First-principles data

## Cd2SnCuS4 in Imm2
DFT-LDA results
remark: doubtful: it includes the strain energy of another functional's geometry
formation energy: -0.3 eV per atom

## Cd2SSe in P4/nmm
r2SCAN+rVV10 results
density: 6.485 g/cm³
mean distance to the nearest neighbour: 2.711 Å
lattice constant a: 3.937 Å
lattice constant c: 11.10 Å
mean distance from the Cd site to its 3 nearest neighbours: 2.755 Å

## Na2CdGeO4 in I-4
GGA-PBEsol results
elastic Debye temperature: 309.4 K

## ferroelectric orthorhombic hafnia
TPSS results
hole mass (harmonic mean over directions): 1.879 m_e

## niobium tetrafluoride in I4/mmm, biaxial ε_∥ = +3%, (001) plane
DFT-LDA results
volume: 12 Å³ per atom

## CaZn2Bi2 in P-3m1
BEEF-vdW results
volume: 29 Å³ per atom

## TaCu5 in P-62m
TPSS results
remark: doubtful: it includes the strain energy of another functional's geometry
energy relative to the P4/mmm structure: 26.03 meV/atom

## CoPd3GeSi3 in Pm
r2SCAN+rVV10 results
remark: doubtful: it includes the strain energy of another functional's geometry
formation energy: -0.5 eV per atom